Simulation summary

According to HSE06, Ru on Ga's site in zinc-blende GaP (F-43m) (charge -1, spin 1, about C3v symmetry, nucleus: Ru with 4 P at 2.27 to 2.32 Å, part of the defect and with the most spin) (remark: transition-metal guests' couplings missed their lab check; the ground state is unsure; the orbital term is left out, and may be large) has a ¹⁰¹Ru A-tensor principal component (smallest in magnitude) of 18.7 MHz, a principal component of the ruthenium-101 hyperfine interaction with the second-largest magnitude of 18.7 MHz, an A(¹⁰¹Ru) principal component of largest magnitude of 72.2 MHz and a core-polarization part of the isotropic ¹⁰¹Ru hyperfine coupling of 12.1 MHz.